First-principles data

Li$_{2}$N$_{5}$Ta$_{3}$ (C2/m, #12), structure optimized with r2SCAN, axes chosen so that a > c > b; LAK; ρλ product (constant mean free path, from the direction-averaged conductivity) 22.6 ×10⁻¹⁶ Ω m²
the gas-phase addition OsO4 + BH3 → OsH(O)3(BH2O); CCSD(T)//ωB97X-D3(BJ) (remark: not checked against measurements); enthalpy change from reactants to products at 298 K -64.8 kJ/mol
AbA/BcB/CaC/AcA-stacked 4-layer MoS$_{2}$, stacking listed bottom to top, anions in uppercase; rev-vdW-DF2 with spin-orbit coupling (remark: not checked against measurements); average electrostatic potential at the atoms of layer 2 relative to those of layer 1 (layers numbered from the bottom) -52.8 mV; average electrostatic potential at the atoms of layer 3 relative to those of layer 2 (layers numbered from the bottom) -63.2 mV; average electrostatic potential at the atoms of layer 4 relative to those of layer 3 (layers numbered from the bottom) -10.3 mV
amorphous-phase InGaZnO$_{4}$, O atom (neighbours Zn at 1.92 Å (which has 4 O), Zn at 2.05 Å (5 O), In at 2.10 Å (4 O), In at 2.36 Å (6 O); 2.94 Å from the defect) at an O vacancy (charge +1; the missing O was bonded to 2 In, 1 Ga and 1 Zn; nearest metals Zn at 2.2 Å, In at 2.2 Å, In at 2.4 Å, Ga at 2.8 Å and Zn at 3.2 Å); LAK on r2SCAN geometries (remark: not checked against measurements; a learned potential made the glass; it may ionize in a larger cell; this form is never the stable one in HSE06); ¹⁷O isotropic hyperfine coupling constant -61.8 MHz; oxygen-17 principal hyperfine parameter A of smallest magnitude -50.5 MHz; intermediate-magnitude principal component of the oxygen-17 hyperfine interaction -51.0 MHz; ¹⁷O hyperfine coupling A$_{zz}$ (largest-magnitude principal value) -83.9 MHz
Bi dopant at the coincident-lattice interphase boundary between Cu(111) and body-centred cubic Ta(110), area per solute 0.78 nm², surface cell ratio 14:10, relative rotation 10.2°, residual Ta strain 3.1% / -2.7%; DFT-r2SCAN (remark: not checked against measurements; an idealized interface, with no sites tried inside the Ta; the conductor would break within itself first); surface segregation energy of the solute at the Ta fracture surface relative to a substitutional site in bulk Cu (negative = favorable) -3.51 eV
surface-bound CH$_{3}$Br on (001)-oriented, Mo/N-terminated beta-phase Mo$_{2}$N; rev-vdW-DF2; minimum bond length from adsorbed-species bromine to surface molybdenum 2.66 Å; internal C-H bond length of the adsorbate 1.09 Å; internal C-Br bond length of the adsorbate 2.01 Å
BaCu4As2 (R-3m); DFT-r2SCAN; lattice parameter a (hexagonal setting) 4.184 Å; cell dimension c referred to hexagonal axes 24.735 Å
clean Mo(110), reaction [CH2O]* + Mo(NtBu)2(NMe2)2 → NMe2* + [CH2O]Mo(NtBu)2(NMe2)* (Mo(NtBu)2(NMe2)2 = bis(tert-butylimido)bis(dimethylamido)molybdenum) at a full inhibitor layer of trimethoxy(propyl)silane (bound by Si(nPr)(OMe)3 → SiC5H13O2* + CH2O* + ½ H2; 2.0 per nm²), less one molecule per cell,, cell footprint 1.54 nm², gas pressure set to 10 Pa; transition-state theory on rev-vdW-DF2//r2SCAN+rVV10 (remark: not checked against measurements; the product can fall back, so it assumes a further step that takes 1 s; with estimated vibrations); log10 of net reaction events per site per second at 150 °C, disregarding competing reactions -8.5; log10 of net reaction events per site per second at 250 °C, disregarding competing reactions -10.6; log10 of net reaction events per site per second at 350 °C, disregarding competing reactions -12.0
low quartz (silica), scandium substituting for silicon, charge 0, spin 1/2, about C1 symmetry, nucleus: O with 1 Si at 1.59 Å and 1 Sc at 1.91 Å, 2.94 Å from the atom with the most spin; DFT-HSE06 (remark: HSE06, which gave the structure, may spread the hole too far); ¹⁷O isotropic hyperfine coupling constant -10.4 MHz; ¹⁷O axial hyperfine parameter b with A∥ = a + 2b -12.3 MHz; spin density integrated over the atom's Voronoi cell 0.074 electrons; PAW-sphere s spin population of the atom 0.002 electrons; local p-channel spin population (PAW-sphere projection) 0.065 electrons
clean NiO(100) surface, reaction Ni* + Hhfac(g) → Ni(hfac)* + H* (on O) at a top Ni atom (originally bonded to 5 O), 1.38 nm² supercell; RPBE//r2SCAN+rVV10 (remark: not checked against measurements); ΔE of ligand uptake 0.65 eV
adsorbed HCN on Ir(211); optB88-vdW//rev-vdW-DF2 (remark: the same calculation in rev-vdW-DF2 missed its lab check on binding energies); harmonic Gibbs free energy of adsorption at 10 Pa and 200 °C -0.73 eV; harmonic Gibbs free energy of adsorption at 10 Pa and 300 °C -0.48 eV; harmonic Gibbs free energy of adsorption at 10 Pa and 400 °C -0.24 eV
carbon (C) (P6$_{3}$/mmc, #194), graphitic lattice, stretched along [0001], otherwise stress-free; r2SCAN+rVV10; Cauchy stress at 15% tensile strain 2.33 GPa; Cauchy stress at 17.5% tensile strain 2.31 GPa; Cauchy stress at 20% tensile strain 2.24 GPa; Cauchy stress at 22.5% tensile strain 2.13 GPa
Si$_{0.5}$Ge$_{0.5}$(100)(2×1) with one Cl per dimer atom, etch step (*Si)GeCl3 → *SiCl + GeCl2(g) (GeCl2 leaving; once the site has reacted with 2 Cl2), initial bond lengths at one Ge site: Ge–Cl 2.17, 2.17, 2.17 Å, Ge–Si 2.52 Å, cell area 1.22 nm²; rev-vdW-DF2//r2SCAN+rVV10 (remark: r2SCAN+rVV10 missed its lab check on desorption; includes the strain of a crowded layer; one random arrangement of the alloy); reaction energy including product desorption -0.39 eV; E$_{des}$ of the gaseous product 0.34 eV
amorphous Ga-Zn-O with Ga:Zn = 1:2, O atom (bonded to 1 Ga and 2 Zn; 2.85 Å from the defect) at an O vacancy (charge +2; the missing O was bonded to 4 Zn; nearest metals Zn at 2.2 Å, Zn at 2.6 Å, Zn at 3.0 Å, Ga at 3.1 Å and Zn at 3.2 Å); LAK on r2SCAN geometries (remark: such values missed their lab check; a learned potential made the glass); ¹⁷O quadrupole coupling constant (C_Q) 4.71 MHz
interstitial oxygen in amorphous indium zinc oxide (In:Zn = 1:1), peroxide when q = 0, with d(O–In) = 2.16, 2.16 Å for one O, d(O–Zn) = 2.01 Å and d(O–In) = 2.23 Å for the other, ε$_{F}$ at the CBM, O-rich limit (½O$_{2}$ reference); DFT-HSE06 (remark: a learned potential made the glass; not checked against measurements, and a related check on crystals missed; one site in one model); formation energy in charge state 0 0.67 eV; formation energy in charge state -2 -0.32 eV
SnCl$_{2}$(OH) → SnCl$_{2}$ + OH (gas phase); PBE0-D3(BJ)//ωB97X-D3(BJ) (remark: not checked against measurements); bond dissociation energy (BDE) at 0 K 1.82 eV